First-principles data

PBEsol on HSE06 bands with spin–orbit coupling gives AlGa2N3 in No. 119 (-0.75% biaxial strain parallel to (110)) a spherically averaged electron mobility μ_n (300 K) of 1313 cm²/Vs, a 300 K electron mobility averaged within the strain plane of 1310 cm²/Vs, a mobility of electrons along the normal to the strained plane at T = 300 K of 1321 cm²/Vs, a μ_h (300 K, directional average) of 84.45 cm²/Vs, a 300 K average hole mobility in the plane of the applied strain of 86.97 cm²/Vs and a μ_h,⊥ (⊥ to strained plane, T = 300 K) of 79.41 cm²/Vs.

HSE06 gives AlAs2Bi3Ga4 in No. 44 a volume of 28.1 Å³/atom.

vdW-DF3-opt2 predicts that BaP2Pd2Y in No. 164 has a volume of 21.3 Å³/atom.

HSE06 predicts that O4PtTe in No. 82 has a theoretical electronic band gap of 1.57 eV.

MS2 predicts that TiPtAuLi in I-4m2 (on the lattice of TiPtAuCu) (remark: doubtful: the average over energy may be far from the value at the Fermi level itself, and can even change the other way) has a density of electronic states g(E) within roughly 0.2 eV on either side of the Fermi level of 0.317 states/eV per atom.

PBEsol predicts that Mg2Se3Sn2Te in No. 8 (keeping the Mg2Pb2Se3Te lattice) has a lowest Γ-point phonon frequency excluding acoustic modes (imaginary reported as negative) of 47.65 cm-1.

r2SCAN predicts that Fr2AgYBr2Cl4 in I4/mmm has a static dielectric constant of 9.2.

HISS predicts that HfS2Se4Zr2 in No. 156 has a theoretical minimum direct energy gap of 2.088 eV.

LDA predicts that YCuSn in P63mc (on the lattice of ZrCuSn) has a theoretical electronic band gap of 0.00 eV.

LDA gives CdPb2S2Se in No. 164 an electron band mass of 0.24 m0.

SOGGA gives ErMg3 in No. 225 (remark: without LO-TO splitting) a highest-frequency Γ mode without LO–TO splitting of 234 cm-1.

PBEsol predicts that Br4I2Na2Te in No. 87 has a formation enthalpy of -0.94 eV atom⁻¹.

PBEsol+SOC gives AsBaMn in No. 129 a density of electronic states g(E) within roughly 0.2 eV on either side of the Fermi level of 0.652 states/eV per atom, a highest spin moment of any atom of 1.900 μ_B and a largest single-atom μ_orb (magnitude) of 0.027 μ_B.

LDA predicts that HgIO2P in No. 11 has a formation enthalpy of -1.14 eV atom⁻¹.

HSE06 gives P4Ta2VW in No. 187 a theoretical electronic band gap of 0.00 eV.

HISS+SOC predicts that Mg5Te6Zn in No. 162 has a theoretical minimum direct energy gap of 0.524 eV.